Simulation summary

formula & symmetry & method & remark & energy relative to the composition-weighted average of In$_3$N$_2$ and Hf$_3$N$_2$ in their R$\bar{3}$m forms [meV per atom] \\
\hline
HfIn$_2$N$_2$ & Pm & PET-OMat-S (machine-learned potential) & doubtful: it includes the strain energy of another functional's geometry & -88.34 \\
Hf2InN2 & P2/m & r2SCAN+D3(BJ) & doubtful: the cell and its end members may not have kept one structure & -153.3 \\